ferroelectric orthorhombic HfO2, tantalum replacing hafnium, charge -1, spin 1, about C1 symmetry, nucleus: O with 2 Hf at 2.08 Å and 1 Ta at 2.12 Å, 2.12 Å from the atom with the most spin
functional: DFT-HSE06
remark: the electron may be partly the host's own
isotropic ¹⁷O hyperfine coupling a: 3.96 MHz
axial ¹⁷O hyperfine coupling b (A∥ = a + 2b): 1.21 MHz
quadrupole coupling eQVzz/h of ¹⁷O: 2.05 MHz
field-gradient asymmetry η: 0.44
net spin on the atom (in its Voronoi cell): 0.068 electrons
net s spin on the atom (in its PAW sphere): -0.001 electrons